Computed values

Measurements on CaMnO3 (perovskite, Pnma) find an ordered moment of 2.7 μB (for Mn, 97% of Mn as Mn4+). LDA gives cubic CaMnO3 (remark: not the ground state) a N(E) within ~0.2 eV of E_F of 0.420 states/eV per atom, a spin polarization near E_F of 68.06 %, a maximum atom-resolved spin moment of 2.418 μ_B and an energy relative to the P63/mmc phase of -28.83 meV/atom.
PW91 gives Co4Al3Fe in P4/mmm a N(E) within ~0.2 eV of E_F of 0.388 states/eV per atom, a spin polarization near E_F of 52.45 % and a maximum atom-resolved spin moment of 2.817 μ_B.
PBEsol predicts that Hf2N2Zr in R-3m (-2.4% (10-10) biaxial strain) has a N(E) within ~0.2 eV of E_F of 0.383 states/eV per atom.
MS2 predicts that Bi in Im-3m has a N(E) within ~0.2 eV of E_F of 0.628 states/eV per atom and an average Fermi velocity of 14.23 10⁵ m/s.
r2SCAN predicts that O6Pb2RuTi in I4/m has a N(E) within ~0.2 eV of E_F of 0.242 states/eV per atom, a spin polarization near E_F of -100 % and a maximum atom-resolved spin moment of 1.110 μ_B.
PBE gives NbP in P63/mmc a N(E) within ~0.2 eV of E_F of 0.425 states/eV per atom, a shear modulus (VRH average) of 108.9 GPa, a modulus of elasticity (Hill average) of 273.1 GPa, an energy relative to the I41md phase of 54.79 meV/atom, a Poisson's ratio from the Hill-averaged bulk and shear moduli of 0.254 and a longitudinal acoustic velocity (polycrystalline average) of 7.156 km/s.
r²SCAN+SOC predicts that Al6NbTa in P4/mmm (under 16 GPa) has a N(E) within ~0.2 eV of E_F of 0.121 states/eV per atom.
r²SCAN+rVV10 gives HfN2Zr in C2/m (+3.6% [100]/[010] shear strain) a N(E) within ~0.2 eV of E_F of 0.232 states/eV per atom.
r2SCAN gives AuCuSn2 in Pnnm (uniaxial [010] strain of +2%, laterally clamped) a N(E) within ~0.2 eV of E_F of 0.318 states/eV per atom.
PBE gives AsGaInSb in R3m (in the unit cell of InGaPSb) a N(E) within ~0.2 eV of E_F of 0.114 states/eV per atom.
r2SCAN gives S3SeTiW in P3m1 (+1.5% (0001) biaxial strain) (remark: doubtful) a N(E) within ~0.2 eV of E_F of 0.248 states/eV per atom.
PBEsol predicts that PtSi2Ti in P21/m has a N(E) within ~0.2 eV of E_F of 0.322 states/eV per atom.